DFT results

With WC, we obtain for bismuth selenide (Bi<sub>2</sub>Se<sub>3</sub>) (R-3m) (2 GPa) a density of states N(E) averaged over approximately E<sub>F</sub> ± 0.2 eV of 0.237 states/eV per atom. Calculations on Hf2TaGe2 (P4/mbm) with optB88-vdW yield a density of states N(E) averaged over approximately E<sub>F</sub> ± 0.2 eV of 0.398 states/eV per atom. Calculations on Fe<sub>2</sub>Sb<sub>3</sub> (R-3c) ((0001) plane strained biaxially by +0.75%) with rVV10 yield a density of states N(E) averaged over approximately E<sub>F</sub> ± 0.2 eV of 0.838 states/eV per atom, a spin polarization near the Fermi level of -17.78 % and a largest local magnetic moment (spin contribution) of 0.769 μ_B. With r²SCAN+rVV10, we obtain for Cr<sub>7</sub>V (I4/mmm) (4 GPa) a density of states N(E) averaged over approximately E<sub>F</sub> ± 0.2 eV of 0.530 states/eV per atom.